Simulation summary

Calculations on a single gas-phase pair of neutral Ne and Sc atoms (lowest electronic state found, spin-unrestricted) with scalar-relativistic r2SCAN (remark: spin-contaminated, so the true ground state's may differ) yield a 2M_S at R = 0.45 Å of 1, a 2M_S at R = 2 Å of 1, a 2M_S at R = 2.2 Å of 1, a 2M_S at R = 2.4 Å of 1, a 2M_S at R = 2.6 Å of 1 and a 2M_S at R = 2.8 Å of 1.